First-principles data

HSEsol gives Zn30PtTe24S5 (C2) an average volume per atom of 26.1 A^3/atom.